monoclinic AsSCl (space group P2_1/m); rVV10; K_0: 26 GPa
YSbO4 (space group Cmmm); DFT-PBEsol; K_0: 169 GPa
hexagonal Al2In3Ti3 (space group P-62m); SevenNet-l3i5 (machine-learned potential); K_0: 85 GPa
trigonal ordered ScGa0.5Al1.5P3 (space group P31m); DFT-HSE06; K_0: 80 GPa
trigonal SnScIO6 (space group P312); HISS; K_0: 100 GPa
tetragonal MoW2Ta2 (space group I4mm); SevenNet-l3i5 (machine-learned potential); K_0: 259 GPa
monoclinic Ta4CN (space group C2/m); PET-OMat-S (machine-learned potential); K_0: 250 GPa
monoclinic BaSiSe3 (space group C2/m); DFT-PBEsol; K_0: 29 GPa
Cs6OTeS (space group P3m1); optPBE-vdW; K_0: 15 GPa
tetragonal Al2CuRh (space group P4/mmm); DFT-r2SCAN; K_0: 174 GPa
trigonal Rh9CrTa2 (space group P-3m1); PET-OMat-S (machine-learned potential); K_0: 239 GPa
cubic Ru2Lu (space group Fd-3m); SevenNet-l3i5 (machine-learned potential); K_0: 170 GPa